DFT results

Q: What does PBEsol on HSE06 geometries give for Mg incorporated on the B sublattice next to Mg incorporated on the B sublattice in c-boron nitride (charge 0, spin 1, about C2v symmetry, nucleus: N with 3 B at 1.51 to 1.53 Å and 1 Mg at 1.84 Å, 2.75 Å from the atom with the most spin, mean of 2 alike) (remark: probably depends on the cell's size; a mean over unlike nuclei or directions)?
A: The isotropic part of the nitrogen-14 hyperfine tensor is 1.86 MHz, the dipolar hyperfine coupling T of ¹⁴N (A∥ = A_iso + 2T) is 3.69 MHz, the e²Qq/h (¹⁴N) is -2.09 MHz and the net unpaired spin inside the atomic Voronoi polyhedron is 0.134 electrons.

Q: What does DD-PBE0 give for the F_O defect in a-In-Zn-O (In/Zn = 5/1) (site-averaged value) (remark: a learned potential made the glass; not checked against measurements; a lower hop is often missed; one hop doesn't show how mobile it is; the sites that gave a value needn't be typical)?
A: The minimum migration barrier for a single F hop in the +1 charge state is 1.55 eV.

Q: What does r²SCAN+rVV10 give for a cluster of 2 Mg atoms on the bare MgO(100) surface (lowest in energy among the flat-lying isomers)?
A: The shortest intracluster Mg–Mg distance is 3.17 Å, the shortest adsorbate–O(surface) distance is 2.13 Å, the cluster charge by Bader (QTAIM) partitioning is 0.37 e, the net spin magnetisation of the cluster by Hirshfeld partitioning is 0.0 Bohr magnetons and the adhesion energy of the cluster to the support, without cluster relaxation energy (positive = attractive) is 1.06 eV.

Q: What does B3LYP-D4/C-PCM give for the first transition state in the aqueous cleavage of the Zn-O bond of Zn(OH)(H2O)2-OGa(OH)2(H2O) (a cluster model of an oxide of In, Ga, Zn or Sn, such as IGZO or ITO) by HF (3 further explicit waters, etchant at 1 mol/L, a path on which the metal first binds the new group; at this point: Zn-F forms)?
A: The angle between the forming bond and the leaving-group bond is 89 degrees.

Q: What does RPBE give for interfacial Ga in the Cu(111)/Si3N4(0001) coincidence interface (beta polymorph of Si3N4) (interfacial solute density of one atom per 0.50 nm², 9:1 surface cells in coincidence at 0°, Si3N4 side strained by -0.3% and -0.3%) (remark: the same calculation in r2SCAN missed its lab check; an idealized interface, with no sites tried inside the Si3N4; the fracture surfaces are metastable; the conductor would break within itself first; holds only for this coverage, as the guest rebuilds the face; includes a transfer of charge that parted faces wouldn't have)?
A: The Rice-Wang ΔW_sep per solute, solute retained on the cleaved Si3N4 surface (< 0 embrittling) is -0.57 eV.

Q: What does r²SCAN+rVV10 on rescaled r²SCAN geometries give for interstitial B (B_i) diffusion in ditantalum nitride (P-31m, no. 162) (in its equilibrium configuration B kicks out a host N atom and occupies its site) (remark: not checked against measurements; the lowest interstitial has a host atom off its site, which may take a high barrier to reach; in the undisturbed crystal it would dissolve less, bind to vacancies more strongly and perhaps move faster; reaching this path from the most stable site may cost more)?
A: The classical (001) in-plane migration barrier (no ZPE) is 3.01 eV and the activation energy for migration in the (001) plane including r2SCAN zero-point energy is 2.97 eV.

Task: estimate the DFT-r2SCAN result for an ordered alloy with platinum at a site fraction x = 1/16 on the copper sublattice of copper (Fm-3m, no. 225) (Cu15Pt (neutral, Im-3m), loaded in tension along [110] with the transverse and shear stresses relaxed) (remark: not checked against measurements; earlier instabilities weren't tested; too small to tell from the k-mesh's error).
Answer: Δσ_ideal/σ_ideal(pure host) 1.4 %

Q: What does ωB97X-D3(BJ) give for the gas-phase reaction Ni(tmeda)Cl2 + NH2 → Ni(CH3N(CH3)CH2CHN(CH3)CH3)Cl2 + NH3 (tmeda: tetramethylethylenediamine)?
A: The r_N–H (new bond in product 2) is 1.01 Å, the BO_Mayer(N–H) of the new bond in product 2 is 1.00 and the q(N) (Hirshfeld, second product) is -0.33 e.

Q: What does DFT-HSE06 give for C on Al's site next to La on Al's site in α-Al2O3 (R-3c) (charge +2, spin 1/2, about C1 symmetry, nucleus: O with 2 Al at 1.83 to 1.85 Å, 1 O at 2.08 Å and 1 La at 2.14 Å, with the most spin)?
A: The smallest-magnitude principal value of the ¹⁷O hyperfine tensor is -10.4 MHz, the intermediate-magnitude principal value of the ¹⁷O hyperfine tensor is -11.1 MHz, the ¹⁷O principal hyperfine coupling constant (largest in magnitude) is -266 MHz and the core correction A1c to the ¹⁷O Fermi-contact hyperfine coupling is 71.1 MHz.

Q: What does PBEsol on r²SCAN geometries give for an interstitial In impurity in hydrogenated silicon carbonitride dielectric (amorphous SiCN:H, [H] = 21 at.%) (charge state +3, EF at midgap, averaged over the lowest-energy site of each cell) (remark: not checked against measurements; the glass is a bond-switching model; the guest binds to a flaw of the glass in some cells; the glass settled further in some cells)?
A: The solution energy relative to bulk In is 3.72 eV and the dissolution energy with respect to a free In atom is 1.00 eV.

Task: estimate the RPBE ΔSCF on r²SCAN+rVV10 geometries result for a C atom (bonded to 3 H and N; one of 8 alike) of intact adsorbed Sn(NMe2)4 on clean TiN(100) slab (adsorbed at an areal density of 0.86/nm²) (remark: not checked against measurements; at best metastable, as a reacted form is lower; the hole is probably overscreened in this small cell).
Answer: work-function-corrected C 1s binding energy shift (adsorbate-free surface Φ added) from C bonded to 3 H and N in tetrakis(dimethylamido)tin(IV) vapour -1.63 eV

Task: estimate the transition-state theory on ωB97M-V//r²SCAN+rVV10 result for the reaction SiH2Cl2(g) + NH2* → NH(SiH2Cl)* + HCl(g) (exchange with a surface group; the two bonds swap partners) at a surface In atom on InN(0001) with H background coverage around the reaction site (H coverage of 3/4 monolayer, adjacent In-H group, surface supercell of 1.30 nm²) (remark: not checked against measurements; a higher saddle may lie on the way; the products lie above the transition state; the saddle may be that of another motion; the surface rearranged as it relaxed).
Answer: log10(rate/s⁻¹) per free site from the gas at 1 Torr, 400 °C 4.1, log10(rate/s⁻¹) per free site from the gas at 1 Torr, 550 °C 3.9, log10(rate/s⁻¹) per free site from the gas at 1 Torr, 700 °C 3.8, log10 k_int (k_int in s⁻¹, from an intermediate) at 400 °C -1.0, log10 k_int (k_int in s⁻¹, from an intermediate) at 550 °C 1.7 and log10 k_int (k_int in s⁻¹, from an intermediate) at 700 °C 3.6

Q: What does r²SCAN+rVV10 give for bare Au(100) following fluorine adsorption, 17.8 × 10¹⁴ cm⁻² F added (A = 1.34 nm² per surface cell) (remark: a rebuilt layer, which a real surface needn't reach)?
A: The q_Au from Bader analysis before modification, averaged over surface Au that will bond to 1 added F is -0.05 e, the ⟨q_Bader⟩ after modification, surface Au coordinated by 1 added F is 0.31 e, the average initial length of the Au–Au back bonds left unbroken by the modification, for surface Au atoms that bond to 1 added F is 2.890 Å and the average backbond length to Au after the modification for surface Au bound to 1 of the added F (intact backbonds only) is 2.875 Å.

Task: estimate the RPBE on r²SCAN geometries result for Pt substituting for Zr in amorphous ZrB2 (sample mean, one value per site) (remark: not checked against measurements; a learned potential made the glass).
Answer: substitutional energy with respect to bulk platinum and bulk zirconium 1.52 eV

Task: estimate the RPBE-D3(0) on r²SCAN+rVV10 geometries result for atomic sulfur (one atom) on a freestanding monolayer h-BN nanosheet with a single B-site vacancy (remark: r2SCAN+rVV10 missed the one such barrier measured; partly strain, at r2SCAN+rVV10's lattice constant).
Answer: energy of the penetration transition state with respect to the isolated atom -3.62 eV and transition-state energy for passing through, relative to an adatom on the pristine sheet -2.90 eV

Q: What does r²SCAN + one-dimensional multiphonon theory with HSE06 coupling give for vanadium incorporated on the Zn sublattice in wurtzite zinc oxide (P6_3mc, no. 186) (net spin moment: 0 μB for charge +3, 1 μB for charge +2) (remark: from an extrapolated curve; other routes probably dominate; depends on where the coupling is taken; such values missed their lab check badly, and real capture can be far faster)?
A: The direct nonradiative multiphonon electron capture cross section at T = 300 K, initial charge state +3 is 2.2e-17 cm².